DFT results

r2SCAN predicts that Mn₆N₅ [C2/m] has a shear modulus of 114 GPa and a Young's modulus of 274 GPa. r2SCAN gives IrPSe [P2₁3] a shear modulus of 125 GPa and a Young's modulus of 306 GPa. r2SCAN+rVV10 gives C₄H₁₀N₂S [P2₁/c] a shear modulus of 4 GPa and a Young's modulus of 12 GPa. r2SCAN gives DyEr₃ [P6₃/mmc] a shear modulus of 31 GPa and a Young's modulus of 76 GPa. r2SCAN predicts that CoSb3 [Im-3] has a shear modulus of 66 GPa and a Young's modulus of 160 GPa. In the lab, it shows a shear modulus of 57 GPa (skutterudite, 298 K, 95% dense) and a Young's modulus of 136 GPa (skutterudite, 298 K, 99% dense). r2SCAN predicts that Zr₃BiN [Cmcm] has a shear modulus of 54 GPa and a Young's modulus of 141 GPa. r2SCAN+rVV10 gives CoCr₂Se₄ [C2/m] a shear modulus of 44 GPa and a Young's modulus of 110 GPa. r2SCAN predicts that Zr₂CuGeSi₃ [Cmcm] has a shear modulus of 95 GPa and a Young's modulus of 229 GPa. r2SCAN+rVV10 gives AgCdInSe₃ [I4̄2d] a shear modulus of 13 GPa and a Young's modulus of 36 GPa. r2SCAN gives W₂₄Mo₇Si [Fm3̄m] a shear modulus of 148 GPa and a Young's modulus of 382 GPa. r2SCAN+rVV10 gives La₂Te₂S [Pnma] a shear modulus of 32 GPa and a Young's modulus of 81 GPa. r2SCAN gives Hf7Mo(P2O7)8 [P1] a shear modulus of 37 GPa and a Young's modulus of 78 GPa. r2SCAN predicts that CaWO₄ [P2/c] has a shear modulus of 36 GPa and a Young's modulus of 95 GPa. When CaWO4 (I41/a) is measured, the Young's modulus is 96 GPa. When CaWO4 (tetragonal, I41/a) is measured, the shear modulus is 37.23 GPa (293 K, Hill average of measured adiabatic single-crystal elastic constants). r2SCAN gives LiSbTeO₆ [P3̄1c] a shear modulus of 34 GPa and a Young's modulus of 87 GPa. r2SCAN+U gives ZnMnGe₂O₆ [C2/c] a shear modulus of 39 GPa and a Young's modulus of 102 GPa. r2SCAN+rVV10 predicts that Rb₃KCdCl₆ [R3̄c] has a shear modulus of 12 GPa and a Young's modulus of 29 GPa.